zinc-blende silicon carbide, B substituting for C neighboring N substituting for C (BC–NC), 3C polytype, charge +1, spin 1/2, about Cs symmetry, nucleus: C with 4 Si at 1.89 to 1.90 Å, 3.07 Å from the atom with the most spin, mean of 2 alike by r²SCAN on HSE06 geometries → atomic spin population (Voronoi partitioning) 0.080 electrons
hafnium oxide (Pca21), F substituting for O neighboring N substituting for O (FO–NO), charge -1, spin 1/2, on the O site with 3 Hf at a mean 2.10 Å and the O site with 4 Hf at a mean 2.18 Å, about C1 symmetry, nucleus: Hf with 6 O at 2.07 to 2.42 Å and 1 F at 2.15 Å, with the most spin by r²SCAN on HSE06 geometries (remark: this charge is never the stable one; the electron may be partly the host's own) → atomic spin population (Voronoi partitioning) 0.256 electrons